HSE06 gives CaFeO2 [#12] a magnetization M of 1.00 μ_B/atom.